First-principles data

GGA-PBE predicts that LiFeAs (lithium iron arsenide) [#129] (ferromagnetic) has a magnetic moment of 0.1 μB/atom.
MACE-MPA-0 (machine-learned potential) predicts that AuMn [Pm-3m] (remark: not the ground state) has a volume per atom of 17 Å³/atom.
Stillinger-Weber (force field) predicts that Zn2SeTe [#156] (+1.5% biaxial strain parallel to (11-20)) has a lowest zone-center optical phonon frequency (negative if imaginary) of 75.22 cm^-1.
GGA-PBE gives MoCrO6 [#123] a heat of formation of -1.5 eV per atom.